First-principles data

At the DFT-PBE level, RhZr (No. 221) shows an electronic density of states near the Fermi level (within about 0.2 eV) of 0.967 states/eV per atom and a mean carrier speed at the Fermi energy of 5.403 10⁵ m/s.

According to DFT-PBEsol, ZrNbSiGe (Pmm2) has an electronic density of states near the Fermi level (within about 0.2 eV) of 0.473 states/eV per atom.

At the PBE+D3(BJ) level, AlB₃P₄ (No. 44) (remark: doubtful) shows an electronic density of states near the Fermi level (within about 0.2 eV) of 0.052 states/eV per atom.

At the r2SCAN+D3(BJ)+SOC level, AlSb (aluminum antimonide) (No. 63) (+1.5% [010] uniaxial strain) (remark: doubtful: it relaxed to a cell whose proportions differ from the given one's by over 8%) shows an electronic density of states near the Fermi level (within about 0.2 eV) of 0.383 states/eV per atom, a ΔE vs. the undeformed cell of 0.293 meV atom⁻¹ and a uniaxial stress σ (positive in tension) of 0.450 GPa.

At the DFT-PBE level, HgAsSe₂ (No. 166) shows an electronic density of states near the Fermi level (within about 0.2 eV) of 0.470 states/eV per atom, a mean carrier speed at the Fermi energy of 7.299 10⁵ m/s, a second-order elastic constant C11 of 79.61 GPa, a second-order elastic constant C12 of 44.80 GPa, a second-order elastic constant C13 of 43.34 GPa and a second-order elastic constant C33 of 65.06 GPa.

According to vdW-DF-C09, Ni₂AuSn (No. 63) ((001)-plane biaxial strain: -2.4%) has an electronic density of states near the Fermi level (within about 0.2 eV) of 0.530 states/eV per atom.

According to revTPSS, Bi2TiAlO6 (Fm-3m) (at 3 GPa) (remark: doubtful) has an electronic density of states near the Fermi level (within about 0.2 eV) of 0.323 states/eV per atom.

According to LAK, In₅NAs₄ (No. 160) has an electronic density of states near the Fermi level (within about 0.2 eV) of 0.057 states/eV per atom.